We ran DFT-r2SCAN on Sc5Zr4 in I4/mmm and found that its states at the Fermi level per eV per atom of its element (Sc 3d) is 0.83 and its states at the Fermi level per eV per atom of its element (Zr 4d) is 1.15.
When Ce(OH)2F in P2_1/m is calculated with r2SCAN+U shifted to the HSE06 gap, the refractive index at 589 nm (nearly perpendicular to the bc plane) is 1.68, the refractive index at 589 nm (at 5° from c) is 1.68 and the refractive index at 589 nm (along b) is 1.70.
When RbLiBiF6 in P-31c is calculated with DFT-r2SCAN, the mean Bader basin volume (Rb) is 27.5 Å³, the mean Bader basin volume (Li) is 3.0 Å³, the mean Bader basin volume (Bi) is 15.0 Å³ and the mean Bader basin volume (F) is 17.4 Å³.
We ran DFT-r2SCAN on TiSnF6 in C2/m and found that its mean Bader basin volume (Ti) is 6.5 Å³, its mean Bader basin volume (Sn) is 20.5 Å³ and its mean Bader basin volume (F) is 16.7 Å³.